Computed values

According to r2SCAN, CaZnO2 (#141) (remark: doubtful) has a hole mass (harmonic mean over directions) of 1.174 m_e.